Computed values

When indium monotelluride [P6_3/mmc, no. 194] is calculated with AMSET without the carriers' screening of phonons (r2SCAN's bands fitted to HSE06's, with spin-orbit coupling), the Seebeck coefficient with 10¹⁹ holes per cm³ at 600 K by AMSET is 269 μV/K, the rate at which polar phonons scatter holes in the pure crystal at 600 K is 70.8 per ps and the share of polar phonons in the pure crystal's scattering of holes at 600 K is 88 %.